crystal; space group; theory; density of states within about 0.2 eV of the Fermi level [states/eV per atom]
CoNiAg2Al6; Amm2; HSE; 0.187